Calculated properties

HISS gives a gold interstitial in monoclinic HfO2 in #14 (total magnetic moment 0 μB for q = +3 and 1 μB for q = +2) (remark: one charge is never the lowest (negative U); the host also self-traps holes; such values missed their lab check) a vertical emission energy for radiative hole capture at charge state +2 of 1.30 eV and an E_abs for hole photoemission to the valence band from q = +3 (vertical) of 4.26 eV.
HISS predicts that Ga on Si's site next to interstitial H in alpha-quartz SiO2 in P3221 (net spin 1 μB at charge +1 and 0 μB at charge 0) (remark: such values missed their lab check) has a vertical emission energy for radiative capture of an electron by the defect in charge state +1 of 6.45 eV and an E_abs for hole photoemission to the valence band from q = +1 (vertical) of 2.53 eV.